Task: estimate the MACE-MPA-0 (machine-learned potential) result for Dion–Jacobson layered perovskite CsCa2Nb3O10 (P4/mmm).
Answer: min. optical phonon freq. at Γ (imag. as negative) -106.2 cm-1

Task: estimate the GGA-PBEsol result for ordered InP0.25As0.75 (P-43m) (uniaxially strained by +1.6% along [111]).
Answer: min. optical phonon freq. at Γ (imag. as negative) 50.81 cm-1

Q: What does PET-OMAD-S (machine-learned potential) give for SnSi5 (Imm2)?
A: The min. optical phonon freq. at Γ (imag. as negative) is 81.61 cm-1.

Q: What does GGA-PBE give for rutile HfO2 (P42/mnm) ((001) in-plane biaxial strain of +1.5%)?
A: The min. optical phonon freq. at Γ (imag. as negative) is 95.43 cm-1.

Task: estimate the PET-MAD-S 1.6 (machine-learned potential) result for ordered Rb0.6Na0.4Br (I4/mmm).
Answer: min. optical phonon freq. at Γ (imag. as negative) -46.80 cm-1

Q: What does PET-OMAD-S (machine-learned potential) give for wurtzite InN ((0001) in-plane biaxial strain of -0.75%)?
A: The min. optical phonon freq. at Γ (imag. as negative) is 76.77 cm-1.

Q: What does SevenNet-l3i5 (machine-learned potential) give for Mn4FeNiB4 (C2/m)?
A: The min. optical phonon freq. at Γ (imag. as negative) is 116.8 cm-1.

Task: estimate the PET-OMAD-S (machine-learned potential) result for PtH4 (I41md) (+1% biaxial strain in the (001) plane).
Answer: min. optical phonon freq. at Γ (imag. as negative) -161.2 cm-1

Q: What does GGA-PBE give for ceria (CeO2) (Fm-3m) (uniaxially strained by -1% along [110])?
A: The min. optical phonon freq. at Γ (imag. as negative) is 254.0 cm-1.

Q: What does PET-MAD-S 1.6 (machine-learned potential) give for ordered Sc0.25In0.75N (Pm-3m) (uniaxially strained by +2.4% along [111])?
A: The min. optical phonon freq. at Γ (imag. as negative) is 125.7 cm-1.

Task: estimate the BKS (force field) result for SiO2 (Pna21) (uniaxially strained by +0.8% along [001]) (remark: doubtful: it relaxed to a cell whose proportions differ from the given one's by over 8%).
Answer: min. optical phonon freq. at Γ (imag. as negative) -46.70 cm-1

Q: What does SevenNet-l3i5 (machine-learned potential) give for InLiO (P4/mmm) (-2.25% biaxial strain in the (001) plane)?
A: The min. optical phonon freq. at Γ (imag. as negative) is 124.9 cm-1.

Q: What does PET-OMat-S (machine-learned potential) give for Ta3Nb2VN6 (Pm)?
A: The min. optical phonon freq. at Γ (imag. as negative) is 148.7 cm-1.

Q: What does MACE-MPA-0 (machine-learned potential) give for Mg4ZrSnO8 (F-43m)?
A: The min. optical phonon freq. at Γ (imag. as negative) is 134.3 cm-1.

Task: estimate the GGA-PBE result for LuNbO4 (P-4m2).
Answer: min. optical phonon freq. at Γ (imag. as negative) -183.2 cm-1, mean electronic dielectric constant ε_∞ 6.691 and directionally averaged long-wavelength refractive index 2.587

Task: estimate the PET-MAD-S 1.6+D3(BJ) (machine-learned potential) result for K2NaGaAs2 (Ibam).
Answer: min. optical phonon freq. at Γ (imag. as negative) 79.26 cm-1